DFT results

We ran r2SCAN shifted to the HSE06 gap on Sn2IF3 [Cmcm] and found that its onset of direct absorption at 1 per μm is 3.54 eV, its calculated onset above band gap is 0.29 eV, its onset of direct absorption at 10 per μm is 3.92 eV, its direct absorption at 589 nm is 0.00 per μm and its efficiency of an ideal solar cell 0.5 μm thick by direct absorption is 1.0 %.
We ran r2SCAN shifted to the HSE06 gap on Mg1 O12 S3 Zr1 [R3c, rhombohedral] and found that its onset of direct absorption at 1 per μm is 6.05 eV, its calculated onset above band gap is 0.09 eV, its onset of direct absorption at 10 per μm is 6.28 eV, its direct absorption at 589 nm is 0.00 per μm and its efficiency of an ideal solar cell 0.5 μm thick by direct absorption is 0.0 %.
When LTO La2NiO4 is calculated with r2SCAN+U shifted to the HSE06 gap, the onset of direct absorption at 1 per μm is 4.38 eV, the calculated onset above band gap is 0.96 eV, the onset of direct absorption at 10 per μm is 5.15 eV, the direct absorption at 589 nm is 0.00 per μm and the efficiency of an ideal solar cell 0.5 μm thick by direct absorption is 0.0 %.
We ran r2SCAN shifted to the HSE06 gap on SrMgB2O5 [P21/c] and found that its onset of direct absorption at 1 per μm is 7.04 eV, its calculated onset above band gap is 0.42 eV, its onset of direct absorption at 10 per μm is 8.21 eV, its direct absorption at 589 nm is 0.00 per μm and its efficiency of an ideal solar cell 0.5 μm thick by direct absorption is 0.0 %.
We ran r2SCAN+rVV10 shifted to the HSE06 gap on Ge1 O1 Rb1 S2 Tl1 [C2/m, monoclinic] and found that its onset of direct absorption at 1 per μm is 3.42 eV, its calculated onset above band gap is 0.12 eV, its onset of direct absorption at 10 per μm is 3.98 eV, its direct absorption at 589 nm is 0.00 per μm and its efficiency of an ideal solar cell 0.5 μm thick by direct absorption is 1.5 %.
We ran r2SCAN shifted to the HSE06 gap on Ba4 Nd4 O15 Pt1 Zn3 [P63mc, hexagonal] (remark: 4f levels left out) and found that its onset of direct absorption at 1 per μm is 4.35 eV, its calculated onset above band gap is 0.09 eV, its onset of direct absorption at 10 per μm is 4.98 eV, its direct absorption at 589 nm is 0.00 per μm and its efficiency of an ideal solar cell 0.5 μm thick by direct absorption is 0.0 %.
We ran r2SCAN+rVV10 shifted to the HSE06 gap on Cu1 Mg1 Rb1 S2 [Cmme, orthorhombic] and found that its onset of direct absorption at 1 per μm is 3.57 eV, its calculated onset above band gap is 0.15 eV, its onset of direct absorption at 10 per μm is 4.40 eV, its direct absorption at 589 nm is 0.00 per μm and its efficiency of an ideal solar cell 0.5 μm thick by direct absorption is 1.0 %.
When F6 Fe4 O1 [C2/c, monoclinic] is calculated with r2SCAN+U shifted to the HSE06 gap, the onset of direct absorption at 1 per μm is 4.03 eV, the calculated onset above band gap is 0.94 eV, the onset of direct absorption at 10 per μm is 5.44 eV, the direct absorption at 589 nm is 0.00 per μm and the efficiency of an ideal solar cell 0.5 μm thick by direct absorption is 0.2 %.
When Ba2CdWO6 [C2/m] is calculated with r2SCAN shifted to the HSE06 gap, the onset of direct absorption at 1 per μm is 4.85 eV, the calculated onset above band gap is 0.23 eV, the onset of direct absorption at 10 per μm is 4.94 eV, the direct absorption at 589 nm is 0.00 per μm and the efficiency of an ideal solar cell 0.5 μm thick by direct absorption is 0.0 %.
When C9H10N4S2 [P-1, triclinic] is calculated with r2SCAN+rVV10 shifted to the HSE06 gap, the onset of direct absorption at 1 per μm is 4.28 eV, the calculated onset above band gap is 0.07 eV, the onset of direct absorption at 10 per μm is 4.48 eV, the direct absorption at 589 nm is 0.00 per μm and the efficiency of an ideal solar cell 0.5 μm thick by direct absorption is 0.0 %.
We ran r2SCAN+rVV10 shifted to the HSE06 gap on ZnAl2TeSe3 [P1] and found that its onset of direct absorption at 1 per μm is 3.09 eV, its calculated onset above band gap is 0.27 eV, its onset of direct absorption at 10 per μm is 3.75 eV, its direct absorption at 589 nm is 0.00 per μm and its efficiency of an ideal solar cell 0.5 μm thick by direct absorption is 4.3 %.
We ran r2SCAN shifted to the HSE06 gap on Ra2Ca(BO3)2 [C2/m] and found that its onset of direct absorption at 1 per μm is 6.37 eV, its calculated onset above band gap is 0.56 eV, its onset of direct absorption at 10 per μm is 7.30 eV, its direct absorption at 589 nm is 0.00 per μm and its efficiency of an ideal solar cell 0.5 μm thick by direct absorption is 0.0 %.